At the r2SCAN+rVV10 level, As1 I2 In3 Te2 in P3m1 shows a D_calc of 5.28 g/cm³, an energy above the convex hull of competing phases of 19 meV atom⁻¹ and a cohesive energy of the solid of 2.83 eV per atom.

At the PBEsol level, Al4 Au4 Na1 in I422 shows a D_calc of 8.35 g/cm³ and an electronic density of states at the Fermi level N(E_F) of 0.21 per eV per atom.

At the r²SCAN level, LiSbF6 in R-3 shows a high-frequency dielectric constant of 2.03, a min. optical phonon freq. of 103 cm^-1, a max. Gamma-point phonon frequency (incl. LO/TO splitting) of 700 cm^-1 and a frequency of Li vibrating in phase with its periodic images of 336 cm^-1.

According to r²SCAN, Cu5 Ga1 Zn4 in P4/nmm has a total magnetic moment per atom of 0.00 μB per atom.

At the r²SCAN level, LiTiNi2 in Fm-3m shows a formation energy per atom of -0.17 eV per atom.

According to r2SCAN+rVV10, Br4 N1 Nb1 Pb1 in C2 has an electron effective mass for density of states calculations of 3.46 m0, a m*_e along the lightest axis of 0.36 m0, an energy of the next band above the CBM at the same k-point, relative to the CBM of 1.84 eV, a hole DOS mass of 2.22 m0, a smallest principal effective mass of holes of 0.17 m0 and a m_h* along the heaviest direction of 36.63 m0.

At the r²SCAN level, Re1 Ta1 in Pm-3m shows a D_calc of 18.84 g/cm³, a cohesive energy of the solid of 8.26 eV per atom and an electronic density of states at the Fermi level N(E_F) of 0.207 per eV per atom.

According to r2SCAN with independent particles and HSE06's gap, where absorption reaches 1 per μm, F3 K3 P4 in P2/m (gap: HSE06, wavelength: 589, thickness: 500) (remark: by direct transitions alone, 0.18 eV above the indirect gap) has a photon energy at α = 1 × 10⁴ cm⁻¹ of 1.74 eV.

At the r2SCAN+rVV10 level, Li1 Sn1 in Pmma shows a D_calc of 5.15 g/cm³, an energy above the convex hull of competing phases of 16 meV atom⁻¹, a cohesive energy of the solid of 2.87 eV per atom and an electronic density of states at the Fermi level N(E_F) of 0.27 per eV per atom.

According to r2SCAN+rVV10, Na5O2Cl in R3m has a D_calc of 2.32 g/cm³, an energy above the convex hull of competing phases of 94 meV atom⁻¹ and a cohesive energy of the solid of 3.06 eV per atom.

According to r²SCAN, Ra2Pd2Cd in Immm has a mean atomic volume of 30.1 Å^3/atom.

According to r²SCAN, fluorite-type NbH2 in Fm-3m has a formation energy per atom of -0.27 eV per atom.

According to r2SCAN+rVV10, K2NbO3F in I4mm has a total magnetic moment per atom of 0.00 μB per atom.

At the r2SCAN with independent particles and HSE06's gap level, KHg2InO4 in C2/m (gap: HSE06, wavelength: 589, thickness: 500) shows a polarization anisotropy of the absorption onset of 0.89 eV, an α at λ = 589 nm of 0.00 per μm, a theoretical maximum solar cell efficiency for a film 500 nm thick of 2.5 %, an ε_∞ (IPA) of 3.99 and a V-number of 19.4.

According to r2SCAN+rVV10, O15 P3 Re1 Si2 in P-1 has a total magnetic moment per atom of 0.00 μB per atom.

At the r²SCAN level, Ga2 H2 K1 Te1 in Cm shows a formation energy per atom of -0.36 eV per atom.